DFT results

| Crystal | Theory | Remark | Result |
|---|---|---|---|
| melt-quenched amorphous Si32B10C58 (at.%, 2.629 g/cc) | r2SCAN+rVV10 | a learned potential made the glass; this method failed its lab check; its conductivities tend to be low | κAF at room temperature 1.29 W m-1 K-1; thermal diffusivity at room temperature 0.617 mm²/s |
| melt-quenched amorphous (ZnO)0.617(SnO2)0.319(Ga2O3)0.064 | r2SCAN+rVV10 | a learned potential made the glass | ⟨Z*⟩ of Ga 2.94 e; ⟨Z*⟩ of O -2.05 e; ⟨Z*⟩ of Sn 3.94 e; ⟨Z*⟩ of Zn 2.16 e |